Compound, System, Theory, Average nearest-neighbour interatomic distance [angstrom], Shortest center-to-vertex distance in the Al coordination polyhedron [angstrom], Distance from Al to its farthest first-shell neighbor [angstrom]
monoclinic NbAlO4, +3.6% shear strain between [001] and [010], PBEsol, 1.859, 1.854, 1.978